Crystal & Symmetry & Method & Bulk elastic modulus [GPa] \\
\hline
GaB2Al3N6 & P31m & PET-MAD-S 1.6 (machine-learned potential) & 250 \\
CuNi3 & No. 221 & MEAM (force field) & 177 \\
Si6Sn3GeC2 & P3 & DFT-PBEsol & 96 \\
PtPdNi2 & Pmmm & MACE-MPA-0 (machine-learned potential) & 199 \\
Ge3SnSi2N8 & No. 6 & MACE-MPA-0 (machine-learned potential) & 163 \\
CuAgBr2 & No. 115 & DFT (LDA) & 52 \\
HgZn3Te2Se2 & No. 8 & PET-MAD-S 1.6 (machine-learned potential) & 49 \\
ordered Sn0.25Si0.75O2 & No. 5 & DFT-PBEsol & 11 \\
SbI3Cl7F & No. 1 & SevenNet-0+D3(BJ) (machine-learned potential) & 9 \\
SiC3 & No. 115 & MEAM (force field) & 179 \\
ScInO3 & No. 148 & DFT (LDA) & 191 \\
MgAgN & No. 62 & PET-OMAD-S (machine-learned potential) & 118 \\